Calculated properties

Q: What does PBEsol+D3(BJ) give for a (0001)-oriented surface of β-silicon nitride (5.8 Å film)?
A: The ionization energy is 6.11 eV.

Task: estimate the DFT-PBE result for a (11-20)-oriented surface of In2AlAs3 (P3m1, no. 156) (8.5 Å film).
Answer: ionization energy 5.07 eV

Task: estimate the DFT (LDA) result for a (11-20)-oriented surface of ordered Si0.5Ge0.25Sn0.25 (R3m, no. 160) (4.1 Å film, hydrogen-capped).
Answer: ionization energy 5.07 eV

Experimentally, Te (P3121) has an ionisation energy of 4.9 eV (photoemission threshold).
Q: What does DFT-PBEsol give for the (0001) surface of trigonal Te (P3121) (6.0 Å film)?
A: The ionization energy is 5.58 eV.